Computed values

Within r²SCAN, F at the Σ7 (321)[-111] symmetric tilt grain boundary in fcc Cu (most stable site, one solute atom per 0.96 nm²) is found to have a smallest F-Cu spacing around the F solute of 2.10 Å, a Bader partial charge of the F impurity atom of -0.77 e and a Voronoi volume of the F solute of 11.5 Å3.